Computed values

low-density a-InGaZnO4 (ρ = 5.53 g/cm³), Ga atom (neighbours O at 1.83, 1.84 and 1.86 Å; H at 1.65 Å; nearest metal In at 3.06 Å; 1.65 Å from the defect) at an O vacancy holding two H (charge +1; as two H on metals; the missing O was bonded to 2 In, 1 Ga and 1 Zn; nearest metals Ga at 1.7 Å, Zn at 2.0 Å, In at 2.6 Å, In at 2.9 Å and Ga at 3.1 Å) by r2SCAN (remark: a learned potential made the glass; the structure isn't a minimum in HSE06; this method's Ga and In couplings were 30 to 70% too small in two measured radicals; the isotropic part lacks core polarization; this form is never the stable one in HSE06) -> ⁶⁹Ga isotropic hyperfine coupling constant 48.3 MHz, gallium-69 principal hyperfine value of least magnitude 44.7 MHz, intermediate-magnitude ⁶⁹Ga A-tensor principal component 45.8 MHz, largest-magnitude ⁶⁹Ga A-tensor principal component 54.4 MHz
amorphous Ga2O3, Ga atom (neighbours O at 1.90, 1.94, 1.95, 1.97 and 1.98 Å; nearest metal Ga at 2.76 Å; 4.47 Å from the defect) at an O vacancy (charge +1; the missing O was bonded to 3 Ga; nearest metals Ga at 1.9 Å, Ga at 2.3 Å, Ga at 2.9 Å, Ga at 3.2 Å and Ga at 3.5 Å) by LAK on r2SCAN geometries (remark: not checked against measurements; a learned potential made the glass; the isotropic part lacks core polarization; this form is never the stable one in HSE06) -> ⁶⁹Ga isotropic hyperfine coupling constant 17.5 MHz, gallium-69 principal hyperfine value of least magnitude 17.0 MHz, intermediate-magnitude ⁶⁹Ga A-tensor principal component 17.4 MHz, largest-magnitude ⁶⁹Ga A-tensor principal component 18.3 MHz